DFT results

## strontium carbide (SrC2) in No. 12
r2SCAN shifted to the HSE06 gap results
direct absorption onset at α = 1 μm⁻¹: 4.22 eV
calculated blueshift of the absorption onset from the bandgap: 0.50 eV
direct absorption onset at α = 10 μm⁻¹: 4.76 eV
direct absorption coefficient at 589 nm: 0.00 per μm
limiting efficiency of a 0.5-micrometre-thick solar cell based on the direct absorption spectrum: 0.0 %

## Cs2UI2Cl4 in No. 139
r2SCAN+U shifted to the HSE06 gap results
direct absorption onset at α = 1 μm⁻¹: 3.13 eV
calculated blueshift of the absorption onset from the bandgap: 0.06 eV
direct absorption onset at α = 10 μm⁻¹: 5.10 eV
direct absorption coefficient at 589 nm: 0.00 per μm
limiting efficiency of a 0.5-micrometre-thick solar cell based on the direct absorption spectrum: 1.3 %

## LiAg2BrCl2 in No. 36
r2SCAN+rVV10 shifted to the HSE06 gap results
direct absorption onset at α = 1 μm⁻¹: 3.65 eV
calculated blueshift of the absorption onset from the bandgap: 0.37 eV
direct absorption onset at α = 10 μm⁻¹: 4.72 eV
direct absorption coefficient at 589 nm: 0.00 per μm
limiting efficiency of a 0.5-micrometre-thick solar cell based on the direct absorption spectrum: 1.0 %

## FrTlI2 in R-3m
r2SCAN shifted to the HSE06 gap + SOC results
direct absorption onset at α = 1 μm⁻¹: 3.52 eV
calculated blueshift of the absorption onset from the bandgap: 0.20 eV
direct absorption onset at α = 10 μm⁻¹: 3.82 eV
direct absorption coefficient at 589 nm: 0.00 per μm
limiting efficiency of a 0.5-micrometre-thick solar cell based on the direct absorption spectrum: 1.2 %

## thallium silver calcium fluoride (TlAgCaF6) in No. 102
r2SCAN shifted to the HSE06 gap results
direct absorption onset at α = 1 μm⁻¹: 3.00 eV
calculated blueshift of the absorption onset from the bandgap: 0.35 eV
direct absorption onset at α = 10 μm⁻¹: 3.70 eV
direct absorption coefficient at 589 nm: 0.00 per μm
limiting efficiency of a 0.5-micrometre-thick solar cell based on the direct absorption spectrum: 4.3 %

## LiHC2O2 in P-1
r2SCAN shifted to the HSE06 gap results
direct absorption onset at α = 1 μm⁻¹: 4.69 eV
calculated blueshift of the absorption onset from the bandgap: 0.09 eV
direct absorption onset at α = 10 μm⁻¹: 4.72 eV
direct absorption coefficient at 589 nm: 0.00 per μm
limiting efficiency of a 0.5-micrometre-thick solar cell based on the direct absorption spectrum: 0.0 %

## Rb3H2I3 in P-1
r2SCAN+rVV10 shifted to the HSE06 gap results
direct absorption onset at α = 1 μm⁻¹: 5.00 eV
calculated blueshift of the absorption onset from the bandgap: 0.17 eV
direct absorption onset at α = 10 μm⁻¹: 5.46 eV
direct absorption coefficient at 589 nm: 0.00 per μm
limiting efficiency of a 0.5-micrometre-thick solar cell based on the direct absorption spectrum: 0.0 %

## Bi2CoAlO6 in R3
r2SCAN+U shifted to the HSE06 gap results
direct absorption onset at α = 1 μm⁻¹: 3.34 eV
calculated blueshift of the absorption onset from the bandgap: 0.22 eV
direct absorption onset at α = 10 μm⁻¹: 3.46 eV
direct absorption coefficient at 589 nm: 0.00 per μm
limiting efficiency of a 0.5-micrometre-thick solar cell based on the direct absorption spectrum: 1.9 %

## Rb3GdBr2Cl4 in No. 5
r2SCAN+rVV10 shifted to the HSE06 gap results
direct absorption onset at α = 1 μm⁻¹: 5.90 eV
calculated blueshift of the absorption onset from the bandgap: 0.06 eV
direct absorption onset at α = 10 μm⁻¹: 7.38 eV
direct absorption coefficient at 589 nm: 0.00 per μm
limiting efficiency of a 0.5-micrometre-thick solar cell based on the direct absorption spectrum: 0.0 %

## barium nickel chromium oxide (BaNiCr2O8) in No. 148
r2SCAN+U shifted to the HSE06 gap results
direct absorption onset at α = 1 μm⁻¹: 3.75 eV
calculated blueshift of the absorption onset from the bandgap: 0.06 eV
direct absorption onset at α = 10 μm⁻¹: 3.81 eV
direct absorption coefficient at 589 nm: 0.00 per μm
limiting efficiency of a 0.5-micrometre-thick solar cell based on the direct absorption spectrum: 0.4 %

## CsC4O2N2H3S in C2/m
r2SCAN shifted to the HSE06 gap results
direct absorption onset at α = 1 μm⁻¹: 4.17 eV
calculated blueshift of the absorption onset from the bandgap: 0.04 eV
direct absorption onset at α = 10 μm⁻¹: 4.21 eV
direct absorption coefficient at 589 nm: 0.00 per μm
limiting efficiency of a 0.5-micrometre-thick solar cell based on the direct absorption spectrum: 0.0 %

## (NH4)2SrFe(CN)6·2H2O in No. 15
r2SCAN+rVV10 shifted to the HSE06 gap results
direct absorption onset at α = 1 μm⁻¹: 6.03 eV
calculated blueshift of the absorption onset from the bandgap: 0.15 eV
direct absorption onset at α = 10 μm⁻¹: 6.10 eV
direct absorption coefficient at 589 nm: 0.00 per μm
limiting efficiency of a 0.5-micrometre-thick solar cell based on the direct absorption spectrum: 0.0 %

## BeP2O6 in No. 14
r2SCAN shifted to the HSE06 gap results
direct absorption onset at α = 1 μm⁻¹: 8.99 eV
calculated blueshift of the absorption onset from the bandgap: 0.78 eV
direct absorption onset at α = 10 μm⁻¹: 9.97 eV
direct absorption coefficient at 589 nm: 0.00 per μm
limiting efficiency of a 0.5-micrometre-thick solar cell based on the direct absorption spectrum: 0.0 %

## Li4GeS4 in Pnma
r2SCAN shifted to the HSE06 gap results
direct absorption onset at α = 1 μm⁻¹: 3.93 eV
calculated blueshift of the absorption onset from the bandgap: 0.29 eV
direct absorption onset at α = 10 μm⁻¹: 4.62 eV
direct absorption coefficient at 589 nm: 0.00 per μm
limiting efficiency of a 0.5-micrometre-thick solar cell based on the direct absorption spectrum: 0.1 %

## thallium copper manganese bromide (Tl2Cu2MnBr6) in No. 12
r2SCAN+U+rVV10 shifted to the HSE06 gap results
direct absorption onset at α = 1 μm⁻¹: 3.44 eV
calculated blueshift of the absorption onset from the bandgap: 0.21 eV
direct absorption onset at α = 10 μm⁻¹: 3.91 eV
direct absorption coefficient at 589 nm: 0.00 per μm
limiting efficiency of a 0.5-micrometre-thick solar cell based on the direct absorption spectrum: 1.5 %

## Ac2ScInO6 in P21/c
r2SCAN shifted to the HSE06 gap results
direct absorption onset at α = 1 μm⁻¹: 5.86 eV
calculated blueshift of the absorption onset from the bandgap: 0.38 eV
direct absorption onset at α = 10 μm⁻¹: 6.30 eV
direct absorption coefficient at 589 nm: 0.00 per μm
limiting efficiency of a 0.5-micrometre-thick solar cell based on the direct absorption spectrum: 0.0 %

## Ag2CuP2O7 in No. 15
r2SCAN shifted to the HSE06 gap results
direct absorption onset at α = 1 μm⁻¹: 3.33 eV
calculated blueshift of the absorption onset from the bandgap: 0.04 eV
direct absorption onset at α = 10 μm⁻¹: 3.38 eV
direct absorption coefficient at 589 nm: 0.00 per μm
limiting efficiency of a 0.5-micrometre-thick solar cell based on the direct absorption spectrum: 2.1 %

## SrZnCr(PO4)2 in P-1
r2SCAN+U shifted to the HSE06 gap results
direct absorption onset at α = 1 μm⁻¹: 3.81 eV
calculated blueshift of the absorption onset from the bandgap: 0.15 eV
direct absorption onset at α = 10 μm⁻¹: 6.51 eV
direct absorption coefficient at 589 nm: 0.00 per μm
limiting efficiency of a 0.5-micrometre-thick solar cell based on the direct absorption spectrum: 0.2 %

## C4H4Li2O6 in No. 20
r2SCAN+rVV10 shifted to the HSE06 gap results
direct absorption onset at α = 1 μm⁻¹: 6.28 eV
calculated blueshift of the absorption onset from the bandgap: 0.04 eV
direct absorption onset at α = 10 μm⁻¹: 7.41 eV
direct absorption coefficient at 589 nm: 0.00 per μm
limiting efficiency of a 0.5-micrometre-thick solar cell based on the direct absorption spectrum: 0.0 %

## Rb2Be3Se4 in Ibam
r2SCAN shifted to the HSE06 gap results
direct absorption onset at α = 1 μm⁻¹: 4.58 eV
calculated blueshift of the absorption onset from the bandgap: 0.72 eV
direct absorption onset at α = 10 μm⁻¹: 4.98 eV
direct absorption coefficient at 589 nm: 0.00 per μm
limiting efficiency of a 0.5-micrometre-thick solar cell based on the direct absorption spectrum: 0.0 %

## C12H10Br2O3 in No. 2
r2SCAN+rVV10 shifted to the HSE06 gap results
direct absorption onset at α = 1 μm⁻¹: 4.26 eV
calculated blueshift of the absorption onset from the bandgap: 0.07 eV
direct absorption onset at α = 10 μm⁻¹: 4.38 eV
direct absorption coefficient at 589 nm: 0.00 per μm
limiting efficiency of a 0.5-micrometre-thick solar cell based on the direct absorption spectrum: 0.0 %

## lead magnesium manganese fluoride (PbMgMn2F8) in No. 65
r2SCAN+U shifted to the HSE06 gap results
direct absorption onset at α = 1 μm⁻¹: 5.40 eV
calculated blueshift of the absorption onset from the bandgap: 0.32 eV
direct absorption onset at α = 10 μm⁻¹: 6.24 eV
direct absorption coefficient at 589 nm: 0.00 per μm
limiting efficiency of a 0.5-micrometre-thick solar cell based on the direct absorption spectrum: 0.0 %

## K2Cu(CO3)2 in No. 43
r2SCAN shifted to the HSE06 gap results
direct absorption onset at α = 1 μm⁻¹: 4.06 eV
calculated blueshift of the absorption onset from the bandgap: 0.17 eV
direct absorption onset at α = 10 μm⁻¹: 4.09 eV
direct absorption coefficient at 589 nm: 0.00 per μm
limiting efficiency of a 0.5-micrometre-thick solar cell based on the direct absorption spectrum: 0.0 %

## Hg3(AsO4)2 in No. 14
r2SCAN shifted to the HSE06 gap results
direct absorption onset at α = 1 μm⁻¹: 3.21 eV
calculated blueshift of the absorption onset from the bandgap: 0.58 eV
direct absorption onset at α = 10 μm⁻¹: 4.37 eV
direct absorption coefficient at 589 nm: 0.00 per μm
limiting efficiency of a 0.5-micrometre-thick solar cell based on the direct absorption spectrum: 2.9 %

## cerium uranium oxide (CeUO5) in No. 15
r2SCAN shifted to the HSE06 gap results
direct absorption onset at α = 1 μm⁻¹: 3.61 eV
calculated blueshift of the absorption onset from the bandgap: 0.45 eV
direct absorption onset at α = 10 μm⁻¹: 3.82 eV
direct absorption coefficient at 589 nm: 0.00 per μm
limiting efficiency of a 0.5-micrometre-thick solar cell based on the direct absorption spectrum: 0.9 %

## calcium tin iodide (CaSnI4) in No. 10
r2SCAN+rVV10 shifted to the HSE06 gap results
direct absorption onset at α = 1 μm⁻¹: 3.23 eV
calculated blueshift of the absorption onset from the bandgap: 0.20 eV
direct absorption onset at α = 10 μm⁻¹: 3.51 eV
direct absorption coefficient at 589 nm: 0.00 per μm
limiting efficiency of a 0.5-micrometre-thick solar cell based on the direct absorption spectrum: 2.5 %

## C10H16F6N10O2Si in No. 2
r2SCAN+rVV10 shifted to the HSE06 gap results
direct absorption onset at α = 1 μm⁻¹: 4.60 eV
calculated blueshift of the absorption onset from the bandgap: 0.06 eV
direct absorption onset at α = 10 μm⁻¹: 4.60 eV
direct absorption coefficient at 589 nm: 0.00 per μm
limiting efficiency of a 0.5-micrometre-thick solar cell based on the direct absorption spectrum: 0.0 %

## thallium praseodymium indium iodide (TlPrIn2I6) in No. 146
r2SCAN+rVV10 shifted to the HSE06 gap results
remark: 4f levels left out
direct absorption onset at α = 1 μm⁻¹: 3.04 eV
calculated blueshift of the absorption onset from the bandgap: 0.16 eV
direct absorption onset at α = 10 μm⁻¹: 3.14 eV
direct absorption coefficient at 589 nm: 0.00 per μm
limiting efficiency of a 0.5-micrometre-thick solar cell based on the direct absorption spectrum: 3.8 %

## CaSn(PO4)2 in No. 12
r2SCAN shifted to the HSE06 gap results
direct absorption onset at α = 1 μm⁻¹: 6.17 eV
calculated blueshift of the absorption onset from the bandgap: 0.67 eV
direct absorption onset at α = 10 μm⁻¹: 6.87 eV
direct absorption coefficient at 589 nm: 0.00 per μm
limiting efficiency of a 0.5-micrometre-thick solar cell based on the direct absorption spectrum: 0.0 %

## Sr2Cu(AsO4)2 in No. 12
r2SCAN shifted to the HSE06 gap results
direct absorption onset at α = 1 μm⁻¹: 4.29 eV
calculated blueshift of the absorption onset from the bandgap: 0.07 eV
direct absorption onset at α = 10 μm⁻¹: 4.29 eV
direct absorption coefficient at 589 nm: 0.00 per μm
limiting efficiency of a 0.5-micrometre-thick solar cell based on the direct absorption spectrum: 0.0 %

## C15H17Cl2NO2 in No. 2
r2SCAN+rVV10 shifted to the HSE06 gap results
direct absorption onset at α = 1 μm⁻¹: 3.63 eV
calculated blueshift of the absorption onset from the bandgap: 0.12 eV
direct absorption onset at α = 10 μm⁻¹: 4.86 eV
direct absorption coefficient at 589 nm: 0.00 per μm
limiting efficiency of a 0.5-micrometre-thick solar cell based on the direct absorption spectrum: 0.7 %

## barium yttrium iron oxide (Ba2YFeO5) in No. 36
r2SCAN+U shifted to the HSE06 gap results
direct absorption onset at α = 1 μm⁻¹: 4.29 eV
calculated blueshift of the absorption onset from the bandgap: 0.08 eV
direct absorption onset at α = 10 μm⁻¹: 4.68 eV
direct absorption coefficient at 589 nm: 0.00 per μm
limiting efficiency of a 0.5-micrometre-thick solar cell based on the direct absorption spectrum: 0.0 %